Computed values

Si–O bond cleavage in SiF3-OSiH3 (a cluster model of SiO2) by F⁻ in aqueous solution, associative attack at 1 molar etchant, with 6 more water molecules included explicitly by ωB97M-V/SMD//B3LYP-D4 (remark: this method missed its lab check; in ωB97M-V/SMD it lies below a neighboring minimum, so is no barrier from that side) → G(TS3, H transfer) − G(isolated reactants) at 25 °C -23.6 kJ mol⁻¹, Gibbs free energy of the fourth transition state (H transfer) relative to the separated reactants at 25 °C -21.8 kJ mol⁻¹
HF-mediated Ga–As bond scission in the GaAs model cluster Ga(OH)2(H2O)-AsH2 in water, no explicit water beyond the model, etchant concentration 1 mol·L⁻¹, initial binding of the new group at the metal by DLPNO-CCSD(T)/CBS//B3LYP-D4 plus ωB97M-V/SMD solvation (remark: this method missed its lab check; in ωB97M-V/SMD it lies below a neighboring minimum, so is no barrier from that side; the vibrations don't confirm a saddle; includes the metal's uptake of water; the metal may hold too few waters) → Gibbs energy ΔG of the Ga–As bond-breaking transition state TS3 at 25 °C referenced to infinitely separated reactants -8.8 kJ mol⁻¹
SiF3-NHSiH3 + H2O reaction in aqueous solution (Si–N cleavage, silicon nitride cluster model), 6 additional explicit water molecules, pure water, associative mechanism by ωB97M-V/C-PCM//B3LYP-D4 (remark: this method missed its lab check; no saddle was found, so a constrained structure stands in for it) → Gibbs energy ΔG of the Si–N bond-breaking transition state TS3 at 25 °C referenced to infinitely separated reactants -1.7 kJ mol⁻¹
NH3-mediated hydrolytic B-O cleavage of BF2-OSi(OH)3 (a cluster representing borosilicate glass) in water, associative attack at 1 molar etchant, with 3 more water molecules included explicitly by r2SCAN-D4/SMD//B3LYP-D4 (remark: this method missed its lab check; no saddle was found, so a constrained structure stands in for it) → Gibbs energy ΔG of the B–O bond-breaking transition state TS3 at 25 °C referenced to infinitely separated reactants -8.5 kJ mol⁻¹